First-principles data

DFT-r2SCAN predicts that V_Ga near the interface of HfO$_{2}$ with the (110) face of GaAs (7.1 Å into the GaAs from interface 2, the lower (110) face of GaAs against HfO2, at a site bonded to 4 As, Fermi level at the VBM of GaAs, against α-Ga) (remark: one site in one model; the defect moves or rebonds away from this site; not checked against measurements) has an E$_{f}$ (q = +3) of 3.88 eV, an E$_{f}$ (q = +2) of 3.95 eV, an E$_{f}$ (q = +1) of 3.55 eV and an E$_{f}$ (q = 0) of 3.82 eV.

DFT-r2SCAN predicts that an In atom (bonded to 6 O; 3.60 Å from the defect) at an O vacancy (charge 0; the missing O was bonded to 1 In and 2 Ga; nearest metals Ga at 1.1 Å, Ga at 1.7 Å, In at 2.6 Å, In at 3.0 Å and Zn at 3.3 Å) in amorphous In-Ga-Zn-O (In:Ga:Zn = 2:1:1) (remark: such values missed their lab check, which had only other elements; a learned potential made the glass) has a quadrupole coupling constant C_Q of ¹¹⁵In of -168 MHz and a quadrupolar asymmetry parameter η$_{Q}$ of 0.75.

RPBE//rev-vdW-DF2 predicts that HCOOH(ad) on an Ir(111) slab preloaded with 1.9 C5H4Et groups per nm² (1.61 nm² cell) (remark: the same calculation in rev-vdW-DF2 missed its lab check on clean surfaces; the clean surface's cell may differ in width; it binds differently on the clean surface) has an adsorption energy relative to that on the clean surface (positive = destabilized) of -0.02 eV.

DFT-r2SCAN predicts that an In atom (bonded to 5 O; to 6 O without the defect; 2.65 Å from the defect) at an O vacancy with two H 4.3 Å away (charge 0; as two H on metals; the missing O was bonded to 4 In; the metals nearest to the vacant site are In at 2.2 Å, In at 2.7 Å, In at 2.7 Å, In at 2.9 Å and Zn at 3.0 Å) in amorphous In-Zn-O with In:Zn = 1:2 (remark: not checked against measurements; a learned potential made the glass; includes a lasting rearrangement of the glass; with the core hole its sign may differ) has a ΔE$_{B}$(In 1s, initial state) with respect to the pristine-film In average of -0.23 eV and an In 1s BE shift (initial state only, same atom, defective minus pristine) of 0.07 eV.

LAK on r²SCAN geometries gives an In atom (bonded to 6 O at 2.06 to 2.30 Å) in amorphous In-Ga-O with In:Ga = 2:1 (defect-free, quenched sample 3) (remark: such values missed their lab check, which had only other elements; a learned potential made the glass) a quadrupole coupling constant C_Q of ¹¹⁵In of -93 MHz.

rev-vdW-DF2//r²SCAN+rVV10 gives the removal of one surface atom as CH4(g) on H-saturated 4H-SiC(000$\bar{1}$) (one H on each topmost C) after 8.1 H/nm² of adsorption (0.98 nm² cell) (remark: not checked against measurements; a rebuilt layer, which a real surface needn't reach; an upper bound; on the hexagonally stacked one of this polytype's two terraces) a ΔE$_{removal}$ at the most favorable site found, with any ligands drawn from the surface of 0.93 eV.

r²SCAN+rVV10 gives the band of the bend of OH bonded to Al, Ga and In (the lower in wavenumber of 2 such; one mode per cell) at the reacting site after the step O-H* + O-AlMe2* → (O)2AlMe* + CH4 (earlier: AlMe3 monomer binds at O-H and loses Me as CH4) on a-InGaZnO$_{4}$ (6.9 OH/nm²) (1.2 nm² cell) (remark: such values missed their lab check in r2SCAN+rVV10; one small patch, and a learned potential made the glass; noisy force constants; the product may have lower forms) a harmonic vibrational wavenumber ν̃ of 926 cm⁻¹ and a harmonic band position after H → D exchange of 674 cm⁻¹.

DFT-r2SCAN predicts that bismuth diffusion via vacancies in Al$_{3}$Ni$_{2}$ (space group P$\bar{3}$m1) (starting from Bi on Ni's site and a vacancy of Ni, whose lowest pair has Bi moved to Al's site, rich limits set by the pure elements or spontaneous vacancies, ignoring other compounds) (remark: this method missed its lab check; an upper bound; diffusion in real samples may be far faster) has an E$_{a}$ for diffusion, equilibrium c$_{v}$, Ni-rich of 3.31 eV and an E$_{a}$ for diffusion, equilibrium c$_{v}$, Al-rich of 1.71 eV.

r²SCAN with semicore states predicts that an In atom (bonded to 6 O at 2.09 to 2.43 Å) in amorphous In-Zn-O with In:Zn = 5:1 (defect-free, quenched sample 4) (remark: such values missed their lab check, which had only other elements; a learned potential made the glass) has a quadrupole coupling constant C_Q of ¹¹⁵In of 104 MHz.

r²SCAN+rVV10 predicts that the band of the rock of CH3 bonded to N (the 2nd highest in wavenumber of 3 such; 3 modes per cell) at the reacting site after the step N-H* + Hf(NMe2)4 → N-Hf(NMe2)3* + HNMe2 on β-Si$_{3}$N$_{4}$(10$\bar{1}$0) with 4.5 NH$_{2}$/nm² and 4.5 NH/nm² (1.3 nm² cell) (remark: not checked against measurements; the product may have lower forms) has an absolute IR intensity A per cell (E-field perpendicular to the surface) of 5.6 km/mol.

r²SCAN on HSE06 geometries predicts that the Na$_\text{Mg}$-Ti$_\text{Mg}$ associate in magnesium oxide (charge -1, spin 1, about C2v symmetry, nucleus: O with 6 Mg at 2.10 to 2.11 Å, 4.69 Å from the atom with the most spin, mean of 4 alike) (remark: in a test radical the isotropic part was over 25% off the all-electron value) has a ¹⁷O A$_{iso}$ of -0.51 MHz and a uniaxial hyperfine constant b of the oxygen-17 nucleus (A∥ = a + 2b) of -0.13 MHz.

PBEsol on HSE06 geometries gives the Mg$_\text{Al}$-Si$_\text{Al}$ associate in theta-alumina (space group C2/m) (charge -1, spin 1/2, on the Al site with 4 O at a mean 1.77 Å and the Al site with 6 O at a mean 1.93 Å, about C1 symmetry, nucleus: Al with 6 O at 1.82 to 2.05 Å, 3.31 Å from the atom with the most spin) (remark: this charge is never the stable one; the isotropic part lacks core polarization) a ²⁷Al isotropic hyperfine coupling constant of 88.4 MHz and a ²⁷Al anisotropic hyperfine constant b (A∥ = a + 2b) of 3.31 MHz.

HSE06-D3(BJ)//r²SCAN+rVV10 gives the reaction Zn* + F* + Hacac(g) → Zn(acac)* + HF(g) at a top Zn atom (originally bonded to 5 F) on ZnF$_{2}$(101) slab (1.32 nm² cell) (remark: not checked against measurements) a reaction energy of the ligand's uptake of -0.48 eV.

DFT-HSE06 gives a vacant Si site near the boundary between SiO$_{2}$ and a Si(111) substrate (1.5 Å into the Si from interface 2, at a site bonded to 4 Si) (remark: one site in one model; one charge is only metastable; the defect moves or rebonds away from this site; includes a wider rearrangement of the stack; this method missed its lab check) a (+1/0) charge transition level above the Si VBM of -0.08 eV, a (+1/0) charge transition level below the CBM of Si of 1.21 eV, a (+1/0) charge transition level above the a-SiO$_{2}$ VBM of 3.57 eV and a trap depth below the conduction band of amorphous SiO$_{2}$, +1/0 transition of 3.90 eV.

HISS predicts that oxygen vacancy in amorphous In–Sn–O (In:Sn = 9:1) (remark: a learned potential made the glass; leaves out levels buried in the valence band; some of its traps are shallow in r2SCAN, and may ionise in a larger cell) has a σ of the occupied KS defect level over sites, charge 0 of 0.45 eV.

RPBE//r²SCAN+rVV10 predicts that the etch step *Ru + *O → RuO(g) (the Ru is an adatom, and takes O from the terrace) on Ru(10$\bar{1}$0) + 1.1 O nm⁻² (terrace) (0.92 nm² cell) (remark: not checked against measurements; a structure isn't fully relaxed; its electronic state is in doubt; r2SCAN+rVV10's magnetism here may be an artefact) has a surface reaction energy before product desorption of -0.04 eV.